Calculated properties

Calculations on neutral Ga on the Pd site (Ga$_{Pd}$) (site 5 of 5) in VPd$_{14}$Ga [#123] (cell size N$_{atoms}$ = 32) with WC yield a near-Fermi-level density of states (DOS, window half-width ≈ 0.4 eV) of 0.974 states/eV per atom.